Simulation summary

We ran r²SCAN-D4//PBE0-D3(BJ) on the gas-phase reaction Ni(Me-amd)2 → Ni(Me-amd)(CH3) + CH3NCNCH3 (Me-amd: N,N'-dimethylacetamidinate) (remark: the same calculation in ωB97M-V missed its lab check on main-group barriers; the saddle lies below the separated products; a bond opens before this saddle, over an unknown barrier; the products need a change of spin) and found that its ΔH‡(298 K), single step is 190.6 kJ mol⁻¹.